HSE06 hybrid DFT gives Te on As's site next to a vacancy of Ga in zinc-blende GaAs in F-43m (charge 0, spin 1, about C3v symmetry, nucleus: As with 4 Ga at 2.45 to 2.47 Å, 4.11 Å from the atom with the most spin, mean of 3 alike) (remark: the ground state is unsure; probably depends on the cell's size) a quadrupole coupling constant e²qQ/h of ⁷⁵As of 8.33 MHz, an electric field gradient asymmetry parameter of 0.54, a local spin population from Voronoi analysis of 0.031 electrons, an atomic s spin population ρ_s (PAW sphere) of 0.001 electrons and a l = 1 component of the spin population in the atom's PAW sphere of 0.018 electrons.